Task: estimate the r²SCAN result for I substituting for Te (site 3 of 3) in Cu2SiTe3 (Cc) (1 in 18).
Answer: energy of substitution 0.80 eV

Q: What does LDA give for a boron atom occupying an oxygen lattice site in anti-CdI2-type OTi₂ (1 out of 9) (remark: doubtful: it includes the strain energy of another functional's geometry)?
A: The energy of substitution is 5.20 eV.

Task: estimate the rVV10 result for an indium atom occupying an antimony lattice site (site 2 of 3) in δ-Sb₂Te (1 out of 24).
Answer: energy of substitution -0.32 eV

Q: What does PBEsol give for a lithium atom occupying a zinc lattice site in Sb₃ZnZr₅ (P6₃/mcm) (1 out of 4)?
A: The energy of substitution is 1.13 eV.

Q: What does PET-OMAD-S (machine-learned potential) give for an indium atom occupying a cadmium lattice site (4-fold site) in As₃Cd₄Na (R3̄m) (1 out of 16)?
A: The energy of substitution is 0.12 eV.

Q: What does PET-MAD-S 1.6 (machine-learned potential) give for an aluminum atom occupying a silicon lattice site (6-fold site) in Au₃Si₂Sr (P1̄) (1 out of 8)?
A: The energy of substitution is -0.59 eV.

Task: estimate the r²SCAN result for a barium atom occupying a rubidium lattice site in BRbS₃ (P2₁/c) (1 out of 8).
Answer: energy of substitution -0.87 eV

Q: What does r²SCAN+rVV10 give for Li substituting for Cd in Cu2CdGeSe4 (Pc) (1 in 4) (remark: doubtful: it includes the strain energy of another functional's geometry)?
A: The energy of substitution is -0.91 eV.

Task: estimate the r²SCAN result for Rh substituting for Ru in WMoRu3Co3 (P-6m2) (1 in 9).
Answer: energy of substitution -0.37 eV

Q: What does AM05 give for Se substituting for Te (5-fold site) in Ge2SbTe4 (P-1) (1 in 20) (remark: doubtful: it includes the strain energy of another functional's geometry)?
A: The energy of substitution is -0.21 eV.

Q: What does PBEsol+D3(BJ) give for an antimony atom occupying a magnesium lattice site in CaCl₆Li₂Mg (R3) (1 out of 4) (remark: doubtful: it includes the strain energy of another functional's geometry)?
A: The energy of substitution is 5.05 eV.

Q: What does r²SCAN give for Bi substituting for Se (site 2 of 3) in Ba2Se3S (P1) (1 in 18) (remark: doubtful: the cells may differ in a second way, such as a distortion that only some of them made, so their differences needn't come from the stated change)?
A: The energy of substitution is 1.66 eV.

Task: estimate the PBEsol result for a tellurium atom occupying a sulfur lattice site in AuS₂Ta₁₄ (R3̄) (1 out of 4).
Answer: energy of substitution 3.45 eV

Task: estimate the PBEsol result for Br substituting for Te in Sc7Te (Cmcm) (1 in 4) (remark: doubtful: it relaxed to a cell whose proportions differ from the given one's by over 8%).
Answer: energy of substitution 0.48 eV

Task: estimate the PET-OMAD-S (machine-learned potential) result for Hg substituting for Ga in ScAuGa (P-6m2) (1 in 12).
Answer: energy of substitution 0.94 eV

Task: estimate the HSE06 result for a copper atom occupying a magnesium lattice site (14-fold site) in AlMg₅Pd (P4/mmm) (1 out of 20).
Answer: energy of substitution 0.31 eV

Task: estimate the PET-OMat-S (machine-learned potential) result for a tin atom occupying an indium lattice site in Gd₃InO₆ (Cmc2₁) (1 out of 4).
Answer: energy of substitution 0.55 eV

Q: What does HSE06 give for a rhodium atom occupying a chromium lattice site (3-fold site) in C₆Cr₂₃ (Fm3̄m) (1 out of 23)?
A: The energy of substitution is -0.01 eV.

Task: estimate the BEEF-vdW result for a barium atom occupying a potassium lattice site in HfK₂NbO₆ (Fm3̄m) (1 out of 8) (remark: doubtful: it includes the strain energy of another functional's geometry).
Answer: energy of substitution -4.46 eV

Q: What does PBEsol give for a germanium atom occupying an oxygen lattice site in Ag₃NO₃Se (R3c) (1 out of 12)?
A: The energy of substitution is 1.03 eV.

Q: What does WC give for V substituting for Pd (11-fold site) in Pd2Ge (P31m) (1 in 18) (remark: doubtful: it includes the strain energy of another functional's geometry)?
A: The energy of substitution is 1.14 eV.

Task: estimate the PBEsol result for a boron atom occupying a nitrogen lattice site in C₃Hf₄MoN₂ (R3̄m) (1 out of 6).
Answer: energy of substitution 2.74 eV

Task: estimate the HSE06 result for a chlorine atom occupying a sulfur lattice site (site 2 of 4) in MnS₄Sb₂ (P1̄) (1 out of 16) (remark: not the ground state; doubtful: it includes the strain energy of another functional's geometry).
Answer: energy of substitution 0.59 eV

Q: What does mBEEF give for a silver atom occupying a magnesium lattice site (site 2 of 5) in Mg₁₅Sb (P6̄m2) (1 out of 45) (remark: doubtful: it includes the strain energy of another functional's geometry)?
A: The energy of substitution is -0.61 eV.

Q: What does vdW-DF3-opt1 give for a cadmium atom occupying a scandium lattice site (site 3 of 3) in AlN₆Sc₅ (P3̄m1) (1 out of 20) (remark: doubtful: it includes the strain energy of another functional's geometry)?
A: The energy of substitution is 6.74 eV.

Q: What does rVV10 give for a lutetium atom occupying a scandium lattice site in InScTe₃ (Cc) (1 out of 6)?
A: The energy of substitution is -0.16 eV.

Q: What does r²SCAN give for a cobalt atom occupying a ruthenium lattice site in LaRu₄Y (F4̄3m) (1 out of 16)?
A: The energy of substitution is -0.08 eV.

Q: What does r²SCAN+rVV10+SOC give for an iridium atom occupying an antimony lattice site (3-fold site) in stibnite S₃Sb₂ (1 out of 24) (remark: doubtful: it includes the strain energy of another functional's geometry)?
A: The energy of substitution is 0.78 eV.

Q: What does LAK give for Hf substituting for Bi (site 2 of 2) in Bi2O2ClBr (P4mm) (1 in 8) (remark: doubtful: it includes the strain energy of another functional's geometry)?
A: The energy of substitution is -3.32 eV.

Q: What does PBEsol give for Hf substituting for Ti (14-fold site) in Ti3Co4Zn (R-3m) (1 in 12)?
A: The energy of substitution is 0.24 eV.

Task: estimate the PBEsol result for P substituting for S (site 3 of 7) in Cd4HgZn2S7 (Cm) (1 in 21).
Answer: energy of substitution 2.29 eV

Q: What does HSE06 give for a zirconium atom occupying a tantalum lattice site in anti-CdI2-type CTa₂ (1 out of 18)?
A: The energy of substitution is 0.31 eV.